{"formula": "glassy InGaZnO₄", "case": "O atom (bonded to 2 In and 1 Ga; 3.82 Å from the defect) at an O vacancy holding one H (charge +1; as H on metal; the missing O was bonded to 3 In; nearest metals In at 2.0 Å, In at 2.1 Å, In at 2.3 Å, Zn at 3.1 Å and In at 3.1 Å)", "xc": "r²SCAN", "remark": "such values missed their lab check; a learned potential made the glass", "oxygen-17 quadrupolar coupling C_Q [MHz]": 5.21, "electric field gradient asymmetry parameter": 0.50}
{"formula": "In-Ga-Zn oxide (amorphous, 1:3:6 metal atomic ratio)", "case": "O atom (bonded to 1 In, 1 Ga and 2 Zn; 3.43 Å from the defect) at an O vacancy holding one H (charge +1; as H on metal; the missing O was bonded to 2 Ga and 1 Zn; nearest metals Ga at 1.8 Å, Zn at 2.3 Å, Ga at 2.3 Å, Zn at 3.1 Å and Ga at 3.1 Å)", "xc": "HSE06 on r²SCAN geometries", "remark": "such values missed their lab check; a learned potential made the glass", "oxygen-17 quadrupolar coupling C_Q [MHz]": -2.64}
{"formula": "In-Ga-Zn oxide (amorphous, 1:3:2 metal atomic ratio)", "case": "O atom (bonded to 2 Ga and 1 Zn; 2.99 Å from the defect) at interstitial H (charge +1; as a hydroxyl; nearest metals Zn at 2.2 Å, Zn at 2.4 Å, Ga at 2.4 Å, Zn at 2.5 Å and Zn at 2.5 Å)", "xc": "r²SCAN", "remark": "such values missed their lab check; a learned potential made the glass", "oxygen-17 quadrupolar coupling C_Q [MHz]": 3.87, "electric field gradient asymmetry parameter": 0.46}
{"formula": "amorphous In-Ga-Zn oxide (In:Ga:Zn = 4:1:1)", "case": "O atom (bonded to 2 In and 2 Zn; 3.11 Å from the defect) at an O vacancy (charge +2; the missing O was bonded to 1 In, 1 Ga and 2 Zn; nearest metals In at 2.3 Å, Zn at 2.4 Å, Zn at 2.5 Å, Ga at 3.1 Å and Zn at 3.2 Å)", "xc": "r²SCAN", "remark": "such values missed their lab check; a learned potential made the glass; includes a lasting rearrangement of the glass", "oxygen-17 quadrupolar coupling C_Q [MHz]": -1.77, "electric field gradient asymmetry parameter": 0.52}
{"formula": "amorphous In-Zn oxide (In:Zn = 1:2)", "case": "O atom (bonded to 3 In and 2 Zn; 3.43 Å from the defect) at an O vacancy holding two H (charge +2; as one H on metal and a hydroxyl; the missing O was bonded to 2 In and 2 Zn; nearest metals Zn at 2.0 Å, In at 2.1 Å, In at 2.6 Å, Zn at 3.0 Å and Zn at 3.0 Å)", "xc": "HSE06 on r²SCAN geometries", "remark": "such values missed their lab check; a learned potential made the glass", "oxygen-17 quadrupolar coupling C_Q [MHz]": -1.60}
{"formula": "In-Ga-Zn oxide (amorphous, 2:1:1 metal atomic ratio)", "case": "O atom (bonded to 2 In, 1 Ga and 1 Zn at 1.93 to 2.16 Å) (the lower in coupling of 2 such), defect-free, quenched sample 2", "xc": "HSE06 on r²SCAN geometries", "remark": "such values missed their lab check; a learned potential made the glass", "oxygen-17 quadrupolar coupling C_Q [MHz]": -2.47}
{"formula": "In-Ga-Zn oxide (amorphous, 4:2:3 metal atomic ratio)", "case": "O atom (bonded to 3 In and 1 Zn at 1.95 to 2.25 Å), defect-free, quenched sample 2", "xc": "r²SCAN with semicore states", "remark": "such values missed their lab check; a learned potential made the glass", "oxygen-17 quadrupolar coupling C_Q [MHz]": 2.65}
{"formula": "In-Ga-Zn oxide (amorphous, 1:1:2 metal atomic ratio)", "case": "O atom (bonded to 1 Ga and 2 Zn at 1.84 to 1.95 Å), defect-free, quenched sample 2", "xc": "r²SCAN with semicore states", "remark": "such values missed their lab check; a learned potential made the glass", "oxygen-17 quadrupolar coupling C_Q [MHz]": 3.65}
{"formula": "In-Ga-Zn oxide (amorphous, 1:1:4 metal atomic ratio)", "case": "O atom (bonded to 4 Zn; 2.82 Å from the defect) at an O vacancy holding one H (charge -1; as H on metal; the missing O was bonded to 1 Ga and 3 Zn; nearest metals Ga at 1.7 Å, Zn at 2.0 Å, Zn at 2.5 Å, Zn at 2.6 Å and Zn at 3.3 Å)", "xc": "HSE06 on r²SCAN geometries", "remark": "such values missed their lab check; a learned potential made the glass; it may ionize in a larger cell; metals trap two of the electrons, and in HSE06 such forms are almost never as stable as charge +1; includes a lasting rearrangement of the glass; the sign means little, as η is near 1", "oxygen-17 quadrupolar coupling C_Q [MHz]": 2.55}
{"formula": "In-Ga-Zn oxide (amorphous, 10:1:1 metal atomic ratio)", "case": "O atom (bonded to 4 In; 3.56 Å from the defect) at an O vacancy holding one H (charge -1; as H on metal; the missing O was bonded to 4 In; nearest metals In at 2.2 Å, In at 2.4 Å, In at 2.5 Å, In at 2.6 Å and In at 2.6 Å)", "xc": "HSE06 on r²SCAN geometries", "remark": "such values missed their lab check; a learned potential made the glass; it may ionize in a larger cell; metals trap two of the electrons, and in HSE06 such forms are almost never as stable as charge +1", "oxygen-17 quadrupolar coupling C_Q [MHz]": -1.82}
{"formula": "amorphous In-Ga oxide (In:Ga = 3:1)", "case": "O atom (bonded to 3 In and 1 Ga; 3.87 Å from the defect) at interstitial H (charge -1; as a hydroxyl; nearest metals In at 2.5 Å, In at 2.7 Å, In at 2.7 Å, In at 2.7 Å and In at 2.8 Å)", "xc": "HSE06 on r²SCAN geometries", "remark": "such values missed their lab check; a learned potential made the glass; it may ionize in a larger cell; metals trap two of the electrons, and in HSE06 such forms are almost never as stable as charge +1", "oxygen-17 quadrupolar coupling C_Q [MHz]": -1.71}
{"formula": "In-Ga-Zn oxide (amorphous, 2:1:2 metal atomic ratio)", "case": "O atom (bonded to 1 In and 3 Zn; 3.93 Å from the defect) at interstitial H (charge +1; as a hydroxyl; nearest metals Zn at 2.5 Å, Zn at 2.5 Å, Zn at 2.5 Å, In at 2.6 Å and In at 2.7 Å)", "xc": "LAK on r²SCAN geometries", "remark": "such values missed their lab check; a learned potential made the glass; the structure isn't a minimum in HSE06", "oxygen-17 quadrupolar coupling C_Q [MHz]": -2.49}
{"formula": "glassy Ga₂O₃", "case": "O atom (bonded to 3 Ga; 3.91 Å from the defect) at an O vacancy (charge 0; the missing O was bonded to 4 Ga; nearest metals Ga at 1.5 Å, Ga at 1.8 Å, Ga at 2.3 Å, Ga at 2.3 Å and Ga at 3.4 Å)", "xc": "HSE06 on r²SCAN geometries", "remark": "such values missed their lab check; a learned potential made the glass", "oxygen-17 quadrupolar coupling C_Q [MHz]": 6.10}
{"formula": "glassy In₂O₃", "case": "O atom (bonded to 4 In at 2.10 to 2.31 Å), defect-free, quenched sample 4", "xc": "r²SCAN with semicore states", "remark": "such values missed their lab check; a learned potential made the glass", "oxygen-17 quadrupolar coupling C_Q [MHz]": 1.08}
{"formula": "amorphous In-Ga mixed oxide with a molar In-to-Ga ratio of 1:1", "case": "O atom (bonded to 3 Ga; 2.65 Å from the defect) at an O vacancy holding one H (charge +1; as H on metal; the missing O was bonded to 2 In and 2 Ga; nearest metals In at 2.2 Å, Ga at 2.4 Å, Ga at 2.4 Å, In at 2.8 Å and Ga at 3.4 Å)", "xc": "HSE06 on r²SCAN geometries", "remark": "such values missed their lab check; a learned potential made the glass", "oxygen-17 quadrupolar coupling C_Q [MHz]": 4.53}
{"formula": "amorphous In-Ga-Zn oxide (In:Ga:Zn = 5:1:3)", "case": "O atom (bonded to 2 In and 2 Zn; 2.70 Å from the defect) at an O vacancy (charge +2; the missing O was bonded to 4 In; nearest metals In at 2.1 Å, In at 2.4 Å, In at 2.5 Å, In at 2.6 Å and Zn at 3.7 Å)", "xc": "r²SCAN", "remark": "such values missed their lab check; a learned potential made the glass", "oxygen-17 quadrupolar coupling C_Q [MHz]": -3.23, "electric field gradient asymmetry parameter": 0.35}
{"formula": "In-Ga-Zn oxide (amorphous, 3:1:2 metal atomic ratio)", "case": "O atom (bonded to 1 In, 2 Ga and 1 Zn at 1.82 to 2.26 Å), defect-free, quenched sample 2", "xc": "r²SCAN", "remark": "such values missed their lab check; a learned potential made the glass", "oxygen-17 quadrupolar coupling C_Q [MHz]": -2.98, "electric field gradient asymmetry parameter": 0.65}
{"formula": "amorphous In-Ga-Zn oxide (In:Ga:Zn = 3:1:1)", "case": "O atom (bonded to 2 Ga and 1 Zn; 2.99 Å from the defect) at an O vacancy holding one H (charge -1; as H on metal; the missing O was bonded to 2 In and 2 Zn; nearest metals Zn at 2.0 Å, In at 2.3 Å, In at 2.4 Å, Ga at 2.5 Å and Zn at 2.6 Å)", "xc": "HSE06 on r²SCAN geometries", "remark": "such values missed their lab check; a learned potential made the glass; it may ionize in a larger cell; metals trap two of the electrons, and in HSE06 such forms are almost never as stable as charge +1", "oxygen-17 quadrupolar coupling C_Q [MHz]": 5.87}